Simulation summary

crystal  space group  method  result
Rh₃Cu₂  R3̄m  PBEsol+DMFT  highest long-lived on-site d-electron moment in the paramagnetic (PM) phase 0.157 μ_B; largest instantaneous d-shell magnetic moment 1.301 μ_B; ratio of the quasiparticle effective mass to the band mass 1.206
LuFeGa₅  P4/mmm  HSE03  density of electronic states g(E) within roughly 0.2 eV on either side of the Fermi level 0.313 states/eV per atom